According to GGA-PBEsol, Mg2Hg2ZnSe5 (space group R3m, no. 160) has a volume per atom of 26.4 Å3/atom.
At the HISS level, WRu3Al2 (space group P4/mmm, no. 123) ((100) biaxial strain, ε = +2%) shows a volume per atom of 13.9 Å3/atom.
At the LDA (VWN) level, TaIr5 (space group Cmmm) (+1.5% biaxial strain in the (001) plane) shows a calculated band gap Eg of 0.00 eV.
At the PBEsol+SOC level, YPdP (space group P63/mmc) (on the lattice of LaPdP) shows an average DOS within approximately ±0.2 eV of the Fermi level of 0.409 states/eV per atom.
According to GGA-PBEsol, SrCdH2O2F2 (space group Pm, no. 6) (remark: without LO-TO splitting) has a maximum zone-center phonon frequency (no LO-TO splitting) of 3362 cm⁻¹.
According to r2SCAN meta-GGA, C2H3CuClN (space group P21/m, no. 11) has a calculated band gap Eg of 2.91 eV.
At the r²SCAN+D3(BJ)-ATM level, tetragonal scheelite BiVO4 (space group I41/a, no. 88) (under biaxial strain of +2% in the (001) plane, other dimensions fixed) shows a calculated band gap Eg of 2.50 eV.
According to r2SCAN meta-GGA, Nb4VCrC2N4 (space group Cm, no. 8) (remark: without LO-TO splitting) has a maximum zone-center phonon frequency (no LO-TO splitting) of 684 cm⁻¹.
At the PET-OMAD-S (machine-learned potential) level, ScAgZnAl (space group F-43m, no. 216) shows a volume per atom of 16.5 Å3/atom.
According to HSE06 hybrid DFT, Sc3Zr (space group Pm-3m, no. 221) has a volume per atom of 24.5 Å3/atom.
According to GGA-PBEsol, zinc-blende CdTe (space group F-43m) (-1.6% uniaxial strain along [110]) has a strain energy of 1.232 meV/atom and a σ (uniaxial, tension positive) of -0.645 GPa.
At the GGA-PBEsol level, Ti3Nb2Pd (space group P4/mmm, no. 123) (remark: without LO-TO splitting) shows a maximum zone-center phonon frequency (no LO-TO splitting) of 259 cm⁻¹.